Simulation summary

Within r2SCAN meta-GGA, the vanadium iron phosphide VFeP in Pnma is found to have a magnetization M of 0.00 Bohr magnetons per atom.

Within r2SCAN+U, the barium titanium oxide BaTi2O4 in Immm is found to have a magnetization M of 0.00 Bohr magnetons per atom.

Within r2SCAN meta-GGA, Sr2RhSe3F in C2/m is found to have a magnetization M of 0.00 Bohr magnetons per atom.

Within r2SCAN+U, the titanium oxide Ti2O3 in Pbcn is found to have a magnetization M of 0.00 Bohr magnetons per atom.

Within r2SCAN meta-GGA, the scandium silver carbide ScAgC in P21/m is found to have a magnetization M of 0.00 Bohr magnetons per atom.

Within r2SCAN meta-GGA, the copper manganese gallium selenide Cu3MnGa2Se6 in Fdd2 is found to have a magnetization M of 0.33 Bohr magnetons per atom.

Within r2SCAN meta-GGA, the copper mercury fluoride CuHgF8 in P-1 (remark: the magnetic order is undecided) is found to have a magnetization M of 0.10 Bohr magnetons per atom.

the potassium scandium telluride KScTe2 in R-3m was studied in r2SCAN+rVV10, where its magnetization M equals 0.00 Bohr magnetons per atom.

Within r2SCAN meta-GGA, TcN in Pm-3m is found to have a magnetization M of 0.00 Bohr magnetons per atom.

BeInBS4 in I-4 was studied in r2SCAN meta-GGA, where its magnetization M equals 0.00 Bohr magnetons per atom.

Ba2SiTe4 in P21/m was studied in r2SCAN meta-GGA, where its magnetization M equals 0.00 Bohr magnetons per atom.

Within r2SCAN meta-GGA, BaBe(BF4)F3 in P21 is found to have a magnetization M of 0.00 Bohr magnetons per atom.

Within r2SCAN+rVV10, Ta2NiO4Se2 in Cmmm is found to have a magnetization M of 0.00 Bohr magnetons per atom.

Within r2SCAN+U, the potassium copper chloride K2CuCl4 in P42/mnm is found to have a magnetization M of 0.00 Bohr magnetons per atom.

Within r2SCAN meta-GGA, the osmium iron germanide Os2FeGe in Fm-3m is found to have a magnetization M of 1.03 Bohr magnetons per atom.

Within r2SCAN+rVV10, the bismuth manganese indium telluride BiMnInTe4 in P3m1 is found to have a magnetization M of 0.00 Bohr magnetons per atom.